[r2SCAN+rVV10] ScOBr (Pnma): shear modulus = 24 GPa, elastic modulus = 59 GPa
[PBEsol] NbVN (P4/nmm): shear modulus = 158 GPa, elastic modulus = 400 GPa
[r2SCAN+rVV10] LiMg4Cu4Ge4 (P-42m): shear modulus = 41 GPa, elastic modulus = 105 GPa
[r2SCAN] Ta3Re (P4/mmm): shear modulus = 111 GPa, elastic modulus = 289 GPa
[r2SCAN] Cs4Rb2Ti2O7 (P21/c): shear modulus = 15 GPa, elastic modulus = 39 GPa
[PBEsol] CaScAu2 (Fm-3m): shear modulus = 24 GPa, elastic modulus = 65 GPa
[r2SCAN+rVV10] InSn4Sb7 (P3m1): shear modulus = 26 GPa, elastic modulus = 66 GPa
[r2SCAN+rVV10] Pd2HfS6 (P-3m1): shear modulus = 21 GPa, elastic modulus = 55 GPa
[r2SCAN] Be6Al6C3Se5S4 (P-4m2): shear modulus = 68 GPa, elastic modulus = 166 GPa
[r2SCAN] Sc2RuSi (Fm-3m): shear modulus = 45 GPa, elastic modulus = 122 GPa
[r2SCAN] MnRuSn (F-43m): shear modulus = 36 GPa, elastic modulus = 98 GPa
[r2SCAN] Tl8Cd3Zn9Te16 (P2): shear modulus = 16 GPa, elastic modulus = 42 GPa
[r2SCAN] Ba6Bi7O21 (R-3): shear modulus = 69 GPa, elastic modulus = 173 GPa
[PBEsol] Zn2HfTiN4 (Pc): shear modulus = 80 GPa, elastic modulus = 211 GPa
[r2SCAN] Cd4SeS3 (I-42m): shear modulus = 17 GPa, elastic modulus = 45 GPa
[r2SCAN] Ca2GaON (P4/nmm): shear modulus = 67 GPa, elastic modulus = 163 GPa
[r2SCAN+U] NaFePO4 (P21/c): shear modulus = 14 GPa, elastic modulus = 39 GPa
[r2SCAN] 2H delafossite AuAlO2: shear modulus = 78 GPa, elastic modulus = 205 GPa
[r2SCAN] AgCd3 (I4/mmm): shear modulus = 9 GPa, elastic modulus = 26 GPa
[r2SCAN+rVV10] Ge4S5 (Immm): shear modulus = 31 GPa, elastic modulus = 80 GPa
[r2SCAN] ReB (P-6m2): shear modulus = 246 GPa, elastic modulus = 602 GPa
[r2SCAN+rVV10] RbLi2I2Br (Pnma): shear modulus = 5 GPa, elastic modulus = 14 GPa
[r2SCAN] Mn2Fe3Ni3 (R3m): shear modulus = 52 GPa, elastic modulus = 141 GPa
[r2SCAN] Cu15Zn8GeS24 (P3m1): shear modulus = 25 GPa, elastic modulus = 69 GPa
[r2SCAN] AgZnSbTe4 (I-4): shear modulus = 12 GPa, elastic modulus = 31 GPa
[r2SCAN] Al2SiB2 (Pnma): shear modulus = 125 GPa, elastic modulus = 287 GPa
[r2SCAN+rVV10] half-Heusler HfCoBi (F-43m): shear modulus = 76 GPa, elastic modulus = 193 GPa
[r2SCAN] Zr13Tc2 (I4/m): shear modulus = 23 GPa, elastic modulus = 63 GPa
[r2SCAN] CdAsP (I212121): shear modulus = 25 GPa, elastic modulus = 64 GPa
[r2SCAN+U] Cr2TiO5 (C2/c): shear modulus = 112 GPa, elastic modulus = 284 GPa
[r2SCAN+rVV10] CuInSn2S4 (P21/c), non-spin-polarized: shear modulus = 24.4 GPa, elastic modulus = 61.7 GPa
[r2SCAN+rVV10] GeS2-II: shear modulus = 17 GPa, elastic modulus = 42 GPa [observed: GeS2 (amorphous): shear modulus = 6.06 GPa (glass, listed for glass transition range), Young's modulus = 20 GPa]